Calculated properties

Calculations on Mg on Hf's site in monoclinic HfO2 (P21/c) (net spin 1 μB at charge +1 and 0 μB at charge 0) with HISS (remark: the same atoms are lower as another defect) yield a mass-weighted displacement ΔQ between the charge states (+1/0) of 3.00 amu^½ Å and a largest displacement of an atom between the charge states (+1/0) of 0.22 Å.